Calculated properties

amorphous In-Zn oxide (In:Zn = 1:3), Zn atom (bonded to 5 O; 3.00 Å from the defect) at an O vacancy holding one H (charge +1; as H on metal; the missing O was bonded to 1 In and 3 Zn; nearest metals In at 1.8 Å, Zn at 2.1 Å, Zn at 2.2 Å, Zn at 2.2 Å and In at 3.3 Å)
functional: HSE06 on r²SCAN geometries
remark: such values missed their lab check; a learned potential made the glass
C_Q(⁶⁷Zn): -15.3 MHz